When Zn_Ta in a-Ta4N5 (averaged over sites) is calculated with PBEsol on r2SCAN geometries (remark: not checked against measurements; a learned potential made the glass; only 1 site gave a value; sites were chosen for an easy hop of the host's atom), the dopant–vacancy pair binding energy, adjacent Ta vacancy, positive if attractive is -0.68 eV.
When B_Ta in a-Cu50Ta50 (averaged over sites) is calculated with PBEsol on r2SCAN geometries (remark: not checked against measurements; a learned potential made the glass; some hops don't start from their lowest state; some hops differ from the host atom's; only 1 site gave a value; sites were chosen for an easy hop of the host's atom), the dopant–vacancy pair binding energy, adjacent Ta vacancy, positive if attractive is -0.69 eV.
When Sb_Ta in a-Ta39Al14N47 (averaged over sites) is calculated with RPBE on r2SCAN geometries (remark: not checked against measurements; a learned potential made the glass; some hops don't start from their lowest state; some hops differ from the host atom's; sites were chosen for an easy hop of the host's atom), the dopant–vacancy pair binding energy, adjacent Ta vacancy, positive if attractive is -0.23 eV and the relative activation energy for vacancy hopping vs Ta (barrier difference less binding) is -0.30 eV.